First-principles data

Within rev-vdW-DF2, Hf in place of one Si atom in the top plane of the Si-terminated Mo3Si(110) surface (remark: this method missed its lab check on pure metals) is found to have an energy to replace one silicon atom with hafnium using the elemental solids as reservoirs of 1.47 eV and a segregation energy relative to the equivalent site 3.2 Å below the surface (negative if this site is favored) of -0.30 eV.